DFT results

At the r²SCAN+D3(BJ) level, ScAs3S6 in R3m (on the lattice of ScAs3Se6) (remark: without LO-TO splitting) shows a highest optical phonon frequency at Γ of 344 cm^-1.

According to DFT-LDA, tetragonal ZrHf2CuN in P4/mmm, tetragonal (remark: without LO-TO splitting) has a highest optical phonon frequency at Γ of 671 cm^-1.

At the HSEsol level, cubic titanium ditelluride in Fd-3m, cubic (remark: without LO-TO splitting) shows a highest optical phonon frequency at Γ of 272 cm^-1.

At the HSE level, La3As2Te in Immm (remark: without LO-TO splitting) shows a highest optical phonon frequency at Γ of 174 cm^-1.

At the r²SCAN level, tetragonal AgCd2GaTe4 in I-42m, tetragonal (-0.5% biaxial strain in the (001) plane) (remark: without LO-TO splitting) shows a highest optical phonon frequency at Γ of 195 cm^-1.

According to SevenNet-0 (machine-learned potential), corundum-type vanadium(III) oxide (remark: without LO-TO splitting) has a highest optical phonon frequency at Γ of 606 cm^-1.

According to r²SCAN, AgCuV2O4 in P-6m2 (remark: doubtful; without LO-TO splitting) has a highest optical phonon frequency at Γ of 695 cm^-1.

According to r²SCAN, tetragonal CrMn2Ni in P4/mmm, tetragonal (+1.5% uniaxial strain along [100], other dimensions held) (remark: doubtful; without LO-TO splitting) has a highest optical phonon frequency at Γ of 252 cm^-1.